Calculated properties

crystal	space group	system	theory	theoretical band gap [eV]	lab value
trigonal GeSi3	P3m1, no. 156	-	HSE	1.0	-
tetragonal AgPO2	P4mm, no. 99	external pressure of 1.5 GPa	LDA	0.0	-
rock salt tin telluride	-	+2% (001) biaxial strain, out-of-plane dimension fixed	GGA-PBE	0.0	unstrained SnTe (NaCl type, Fm-3m): band gap = 0.18 eV (at L)
Cd2PtZn	P4/mmm	-2.4% biaxial strain in the (001) plane	GGA-PBEsol	0.0	-
orthorhombic V2MoN3	Immm, no. 71	-	r²SCAN	0.0	-
trigonal Mo4SeTe7	P3m1, no. 156	-	PBE0@PBE	1.5	-
antifluorite Li2S	Fm-3m	+1.2% biaxial strain in the (110) plane	PBE0@PBE	5.0	-
BiSbTe3	-	2D sheet	GGA-PBE	0.7	-
hexagonal HfC (hafnium carbide)	P63mc, no. 186	-	PBE0@PBE	2.1	-
monoclinic WMoTe4	Cm, no. 8	-	HSE06@PBE	1.1	-
monoclinic GeSi2N4	Cc, no. 9	under uniaxial strain of -3% in the [001] direction	HSE06@PBE	4.9	-
monoclinic LiAgGeS3	P21, no. 4	-	HSE06@PBE	2.9	-